Q: What does PBEsol on HSE06 geometries give for Cr on Zr's site in monoclinic ZrO2 (P21/c) (charge +1, spin 1/2, about C1 symmetry, nucleus: Zr with 7 O at 2.06 to 2.31 Å, 3.33 Å from the atom with the most spin) (remark: hardly checked against measurements for such a metal; the isotropic part is numerically unsure by about 3 MHz; the isotropic part lacks core polarization)?
A: The ⁹¹Zr isotropic hyperfine coupling constant is -11.4 MHz.

Task: estimate the LDA on PBEsol geometries result for randomly placed Cl atoms on Si sites in NiSi2 (Fm-3m) (5.8 per 100 lattice sites, or 9% of the Si sites) (remark: many defects may have changed form on relaxing).
Answer: electronic density of states at the Fermi energy, N(E_F) 0.29 states/(eV atom)

Q: What does r²SCAN give for V_In near the interface of coherently strained In0.5Ga0.5As on InP(001) (depth in InP = 0.8 Å relative to interface 1, first-shell neighbours 2×As, 2×P) (remark: one site in one model; a metastable level in HSE06; a broken-symmetry spin state; the same calculation in HSE06 missed its lab check)?
A: The thermodynamic charge-state transition energy (-1/-2) from the valence band top of In0.5Ga0.5As is 0.02 eV.

Task: estimate the GGA-PBEsol result for the band of the Si-H stretch of SiH bonded to three Si (one mode per cell) at the reacting site after the step SiH2Cl2(g) → SiH2Cl* + Cl* (at two neighbouring top atoms (bare Si and bare Si)) on H-terminated Si(111) (apart from the reaction site) (1.2 nm² surface cell) (remark: not checked against measurements; the product may have lower forms; rough, from few k-points).
Answer: IR intensity per cell summed over both in-plane directions 1.0 km/mol

Q: What does r2SCAN+rVV10 give for the short-circuited TiN(111)/Pca2_1-HfO2(001)/TiN(111) heterostructure with each electrode terminated by its Ti plane (8 cation planes thick, rock-salt TiN strained to fit the film, abrupt single-domain model, polarization counted from cubic fluorite, with 1/2 F added for each outermost cation at its top interface, polarized away from the top interface, planes counted from the interface that the polarization points away from) (remark: not checked against measurements)?
A: The DOS at the Fermi level in cation layer 7 is 0.017 per eV per cation and the DOS at the Fermi level in cation layer 8 is 0.28 per eV per cation.

Q: What does optB88-vdW//rev-vdW-DF2 give for PH3 adspecies on the Al termination of Ni2Al3(10-11) (remark: the same calculation in rev-vdW-DF2 missed its lab check on binding energies)?
A: The harmonic Gibbs free energy of adsorption at 10 Pa and 200 °C is 0.37 eV, the harmonic Gibbs free energy of adsorption at 10 Pa and 300 °C is 0.58 eV and the harmonic Gibbs free energy of adsorption at 10 Pa and 400 °C is 0.79 eV.

Task: estimate the PBEsol on r2SCAN geometries result for zinc diffusion by exchange with a vacancy in niobium disilicide (P6222, No. 180) (on the Si sublattice, in a pair with one Si vacancy) (remark: not checked against measurements; activation energies built on it missed their lab check).
Answer: migration energy along [001] 0.81 eV, upper bound on the migration barrier for three-dimensional diffusion 0.87 eV and highest saddle-point energy for solute jumps, relative to the most stable solute–vacancy pair 0.81 eV

Task: estimate the binary-encounter-Bethe (BEB) theory on G0W0 levels//ωB97X-D3(BJ) result for gaseous [ZnF2]2 (name: zinc difluoride dimer) (remark: not checked against measurements).
Answer: electron-impact TICS at 15 eV 0.164 Å², electron-impact TICS at 20 eV 1.50 Å², electron-impact TICS at 30 eV 4.33 Å², electron-impact TICS at 50 eV 7.57 Å², electron-impact TICS at 70 eV 9.09 Å² and electron-impact TICS at 100 eV 10.0 Å²